First-principles data

## ferroelectric orthorhombic HfO$_2$, La at the Hf position (LaHf), 0 charge state, S = 1/2, symmetry close to C1
r2SCAN on HSE06 geometries results
remark: a lower, rearranged state exists; the electron may be partly the host's own
N↑ − N↓ summed over all Hf atoms: -0.02 electrons
N↑ − N↓ summed over all La atoms: 0.03 electrons
N↑ − N↓ summed over all O atoms: 0.99 electrons

## quartz (SiO$_2$) (No. 154), complex formed by Hf at the Si position and Zr at the Si position (HfSi–ZrSi), +1 charge state, S = 1/2, symmetry close to C1
r2SCAN on HSE06 geometries results
N↑ − N↓ summed over all Hf atoms: -0.01 electrons
N↑ − N↓ summed over all O atoms: 1.03 electrons
N↑ − N↓ summed over all Si atoms: 0.00 electrons
N↑ − N↓ summed over all Zr atoms: -0.02 electrons

## ordered Hf$_{0.5}$Zr$_{0.5}$O$_2$ (No. 7), complex formed by N at the O position and N at the O position (NO–NO), polar o-phase, (001)-layered Hf/Zr superlattice, q = +1, spin-1/2, sites: O with 1 Hf + 2 Zr at 2.11 Å on average, and O with 1 Hf + 2 Zr at 2.11 Å on average, ~C1 local symmetry
HSE results
N↑ − N↓ summed over all Hf atoms: 0.04 electrons
N↑ − N↓ summed over all N atoms: 0.84 electrons
N↑ − N↓ summed over all O atoms: 0.07 electrons
N↑ − N↓ summed over all Zr atoms: 0.04 electrons

## zircon-type HfSiO$_4$, complex formed by La at the Hf position and P at the Si position (LaHf–PSi), -1 charge state, S = 1/2, symmetry close to C1
DD-PBE0 on HSE06 geometries results
remark: this charge is never the stable one
N↑ − N↓ summed over all Hf atoms: 0.03 electrons
N↑ − N↓ summed over all La atoms: 0.00 electrons
N↑ − N↓ summed over all O atoms: 0.47 electrons
N↑ − N↓ summed over all P atoms: 0.49 electrons
N↑ − N↓ summed over all Si atoms: 0.01 electrons

## C-type Y$_2$O$_3$, complex formed by Hf at the Y position and interstitial O (Hf$_{\mathrm{Y}}$–O$_{\mathrm{i}}$), charge state 0, total spin 1/2, Y site with CN = 6 (avg. Y–O 2.28 Å), point group ≈ C1
r2SCAN on HSE06 geometries results
remark: this charge is never the stable one
N↑ − N↓ summed over all Hf atoms: -0.01 electrons
N↑ − N↓ summed over all O atoms: 1.01 electrons
N↑ − N↓ summed over all Y atoms: 0.00 electrons